DFT results

- C4H8Cl2N8Zn in P2_1/c, at p = 1.5 GPa: DD-RSH-CAM calculated band gap 7.74 eV
- HfZrNi2Si4 in P4mm, at 2 GPa: BEEF-vdW calculated band gap 0.00 eV
- Ba2RuCoO6 in Fm-3m: BLYP calculated band gap 0.00 eV
- Tl3CdBi in P2_1/m: DFT-r2SCAN calculated band gap 0.00 eV
- Ta4Nb7 in P-1: SG4 calculated band gap 0.00 eV
- CFN in P4/nmm: HSE06+D3 calculated band gap 7.20 eV
- Cu2HgPbSe2Te2 in C2, [001] axis strained by -3%, remaining dimensions unchanged: DFT-PBEsol calculated band gap 0.00 eV
- PbTiSe3 in Amm2, fixed PbHfSe3 cell: DFT-HSE06 calculated band gap 0.65 eV
- Zr2PdMn3Al2 in P3m1, without spin polarization: DFT-HSE06 calculated band gap 0.00 eV
- Sr2Ti2O5 in Pmmm: DFT-HSE06 calculated band gap 0.00 eV
- V2Zr2Se7Te in Pm, fixed Hf2Zr2Se7Te cell: HSE06+D3(BJ) calculated band gap 0.00 eV
- Zr2N2O in I4/mmm: DFT-HSE06 calculated band gap 2.72 eV